r2SCAN+rVV10 predicts that BCsN2Rb2 in I4/mmm has a theoretical density of 4.18 g/cm^3, an E_compound − E_competing phases of 8 meV per atom and an energy of cohesion of 3.61 eV/atom.